{"compound": "YAG (YAG)", "system": "Ru incorporated on the Y sublattice", "method": "G0W0 from r2SCAN + r2SCAN relaxation energies", "remark": "less sure for a partly filled d or f shell; the host's gap may be too narrow; not converged with the cell's size; not checked against measurements", "(+2/+1) CTL above the VBM [eV]": 1.76, "(+1/0) CTL above the VBM [eV]": 2.95}
{"compound": "surface reaction TiBr4* + SiH3* ⟶ TiBr3* + SiH3Br* on the Si-terminated C54-TiSi2(111) slab", "method": "optB88-vdW//rev-vdW-DF2", "remark": "this method puts whole depositions too far uphill; a pose with a barely broken bond is lower", "reaction energy relative to isolated adsorbed species, without coadsorbate interactions [eV]": 0.27}
{"compound": "W", "space_group": "Im-3m", "system": "free-standing 1.79 nm thick (110) film, 8 atomic layers, 300 K, current along [1-1-1]", "method": "RPBE on rescaled r2SCAN geometries", "remark": "not checked against measurements", "ballistic conductance per width G/W at -0.2 eV relative to the Fermi level [G₀/nm]": 22.1, "ballistic conductance per width G/W at -0.1 eV relative to the Fermi level [G₀/nm]": 22.3, "ballistic conductance per width G/W at +0.1 eV relative to the Fermi level [G₀/nm]": 26.2, "ballistic conductance per width G/W at +0.2 eV relative to the Fermi level [G₀/nm]": 28.0}
{"compound": "amorphous phase of InGaZnO4 (270 K/ps quench)", "system": "Zn atom (with a share of the trapped electrons; neighbours O at 1.89 and 1.94 Å; nearest metal Ga at 2.54 Å; 1.62 Å from the defect) at an O vacancy (charge 0; the missing O was bonded to 2 Ga and 1 Zn; nearest metals Zn at 1.6 Å, Ga at 1.8 Å, Ga at 1.8 Å, Zn at 3.2 Å and In at 3.4 Å)", "method": "HSE06 on r2SCAN geometries", "remark": "such values missed their lab check; a learned potential made the glass", "⁶⁷Zn quadrupole coupling C_Q (eQV_zz/h) [MHz]": 42.5, "EFG asymmetry parameter η": 0.30}
{"compound": "SnCl4 adsorbed on bare NiSi(010), in the setting Pnma, whose b is the shortest axis", "system": "coverage 0.89 per nm², intact", "method": "rev-vdW-DF2", "remark": "may include a relaxation of the slab itself; partly dissociated, with a bond stretched by over 18%; the thin slab distorts; the surface is metastable, as it has a lower form; at best metastable, as a reacted form is lower in r2SCAN+rVV10", "shortest Cl(adsorbate)-Ni(surface) bond length [Å]": 2.33}
{"compound": "gaseous Mo(NH2O)(OH)Cl2", "method": "ωB97M-V//ωB97X-D3(BJ)", "remark": "the singlet is spin-contaminated, so the true gap may be twice this", "spin-state splitting (singlet minus triplet) [kJ/mol]": 35.3}
{"compound": "rock-salt MgO supercell with 8 of its 16 Mg atoms replaced by Sr", "system": "single quasirandom configuration, fully relaxed at zero pressure", "method": "r2SCAN+rVV10", "remark": "not checked against measurements", "energy relative to 0.5 rock-salt MgO + 0.5 rock-salt SrO [meV per formula unit]": 428.5}
{"compound": "cubic gallium arsenide", "system": "interstitial H diffusion, path: the lowest for long-range travel, charge +1", "method": "PBEsol", "remark": "the same calculation in r2SCAN missed its lab check", "lowest eigenvalue of the saddle-point elastic dipole tensor relative to the orientation-averaged ground state (positive for lattice expansion) [eV]": -5.4, "intermediate principal value of the saddle-point elastic dipole tensor relative to the orientation-averaged ground state (positive = expansive) [eV]": -1.6, "max. principal value of the migration dipole tensor, transition state minus orientational average of the ground state (> 0 for expansion) [eV]": -1.4}
{"compound": "amorphous TiO2 with 4.1 OH/nm²", "system": "reaction O-H* + MoO2Cl2 → O-MoO2Cl* + HCl at a full inhibitor layer of trimethoxy(propyl)silane (bound by Si(nPr)(OMe)3 + H* → SiC5H13O2* + CH4O; 2.0 per nm²), supercell area of 1.46 nm²", "method": "rev-vdW-DF2//r2SCAN+rVV10", "remark": "not checked against measurements; from a constrained structure, not a true saddle; one patch of a glass that a learned potential made; the products lie above the transition state", "ETS relative to the separated reactants [eV]": -0.54, "TS energy on the inhibited surface relative to that on the uninhibited surface, each at its best site [eV]": 0.08}
{"compound": "aqueous [Zn(SO4)(H2O)5]", "system": "octahedral, singlet, ligand bound by 1 sulfuryl O; ligand, in any protonation state: sulfate", "method": "B3LYP-D4/C-PCM with 12 explicit outer waters", "mean bond length from Zn to the ligand's sulfuryl O [Å]": 2.101, "⟨r(Zn–OH2)⟩ [Å]": 2.149, "no. of H-bonds donated to outer H₂O": 8, "number of HOH···solute hydrogen bonds from the outer waters": 7}
{"compound": "transition state in the aqueous cleavage of the Ge-O bond of Ge(GeH3)3-OGeH3 (a cluster model of germanium's native oxide) by water", "system": "3 further explicit waters, in pure water, direct path with no adduct; at this point: Ge-O forms, Ge-O breaks and 4 H transfers", "method": "B3LYP-D4/C-PCM", "internuclear distance of the scissile Ge–O bond to the leaving group [Å]": 2.157, "unsigned wavenumber of the imaginary mode [cm-1]": 850, "length of the partially formed Ge-O bond [Å]": 2.263, "angle between the incoming and leaving groups at the reaction center [deg]": 172}
{"compound": "reaction cyclo[CH2CH2CHCHCH]* → CpH* + H* on Ni-terminated δ-Ni2Si(100) (axes b < a < c)", "method": "r2SCAN+rVV10//rev-vdW-DF2", "remark": "the same calculation in rev-vdW-DF2 missed its lab check", "transition-state energy relative to the adsorbed reactant [eV]": 0.06}
{"compound": "CsCl-type YCu", "system": "crystal structure from r2SCAN", "method": "PBEsol + Boltzmann transport with a constant relaxation time", "remark": "the same calculation in r2SCAN missed its lab check on Hall coefficients for a constant mean free path", "ordinary Hall effect (OHE) coefficient at 295 K (weak field, negative for electrons) [×10⁻¹⁰ m³/C]": 1.35}
{"compound": "adsorbate-free m-HfO2(-111)", "system": "etch step *Hf + *OH + HBr(g) → *Hf-Br + H2O(g) (HBr turning OH into H2O; once the site has reacted with 1 HBr), cell area 1.31 nm²", "method": "ωB97M-V//r2SCAN+rVV10", "remark": "not checked against measurements", "forward activation barrier starting from the adsorbed reactant [eV]": 0.21, "transition state energy with respect to the separated reactants [eV]": -0.27, "reverse barrier height referenced to the adsorbed products [eV]": 0.55}
{"compound": "amorphous Al2O3 with 7.2 OH/nm²", "system": "reaction SiMe2(C2H4CF3)(NMe2) → SiMe2(C2H4CF3)* + NMe2* (SiMe2(C2H4CF3)(NMe2) = (dimethylamino)dimethyl(3,3,3-trifluoropropyl)silane), supercell area of 1.11 nm²", "method": "r2SCAN+rVV10", "remark": "one patch of a glass that a learned potential made; other bonds change too; the slab has a lower form", "d(Si–O) of the new bond in the product [Å]": 1.77, "d(N–Al) of the new bond in the product [Å]": 1.82}
{"compound": "bare Rh(111)", "system": "reaction O2 → O* + O* (dissociative adsorption), 0.99 nm² cell", "method": "transition-state theory on r2SCAN+rVV10", "remark": "this method missed its lab check on barriers; r2SCAN+rVV10's magnetism here may be an artefact", "log10 k (s⁻¹) for barrier crossing from the adsorbed state, 100 °C": 10.8, "log10 k (s⁻¹) for barrier crossing from the adsorbed state, 200 °C": 11.3, "log10 k (s⁻¹) for barrier crossing from the adsorbed state, 300 °C": 11.6, "log10 k (s⁻¹) for barrier crossing from the adsorbed state, 400 °C": 11.9}